Cs2GeF2Br3Cl in Fmm2 / PET-MAD-S 1.6 (machine-learned potential) / maximum zone-centre phonon frequency ω_max of the modelled cell 573.5 cm⁻¹
BiSb3Se4Cl4 in Cm / MACE-MPA-0+D3(BJ) (machine-learned potential) / maximum zone-centre phonon frequency ω_max of the modelled cell 208.7 cm⁻¹ / energy of mixing ΔE_mix (reference states: SbSeCl and BiSeCl, both in space group P21/m) 0.989 meV atom⁻¹